r2SCAN+rVV10 gives a pseudomorphic Ru overlayer on Zn(0001) (remark: this method missed its lab check on wetting) a ΔE_f (ML 1) per atom vs. unstrained bulk metal, negative for wetting of 1.14 eV, a differential formation energy per atom of monolayer 2 (reference: unstrained bulk metal) of 0.10 eV, a differential formation energy per atom of monolayer 3 (reference: unstrained bulk metal) of 0.00 eV, a difference in surface energy between the 1 ML-covered and clean substrate, film atoms referenced to the bulk metal of 3.13 J/m2, an adsorption energy per atom of the first monolayer, free-atom reference (positive = exothermic) of 5.53 eV and a burial energy per atom of the first monolayer, below the substrate's top layer of -0.75 eV. scalar-relativistic r2SCAN gives a free pair of neutral silicon and rhodium atoms (pair energy minus the sum of the isolated-atom energies, lowest state found) (remark: not checked against measurements) an E_int at R = 0.2 Å of 11303.3 eV, an E_int at R = 0.25 Å of 6926.2 eV, an E_int at R = 0.3 Å of 4553.3 eV, an E_int at R = 0.35 Å of 3170.9 eV, an E_int at R = 0.4 Å of 2256.4 eV and an E_int at R = 0.45 Å of 1612.9 eV. LC-ωPBE-D3(BJ)/SMD//B3LYP-D4 with no outer waters gives [TaCl₅(H₂O)] + Cl⁻ = [TaCl₆]⁻ + H₂O in water (remark: the same calculation in ωB97M-V/SMD missed its lab check; the method's mean absolute error on like measurements is 8.8 log units) a lg K for complex formation at 25 °C of 11.7. hybrid DFT (HSE06) predicts that H interstitial near the amorphous Al₂O₃/amorphous InGaZnO₄ interface (z = 1.7 Å into a-InGaZnO₄ (z = 0 at interface 1), nearest bonded atoms 1 O at q = +1 and 2 In at q = -1, ε_F = ε_VBM of a-InGaZnO₄, μ set by molecular H₂) (remark: one site in one model; not checked against measurements) has a formation energy of the defect with charge q = +1 of -3.22 eV.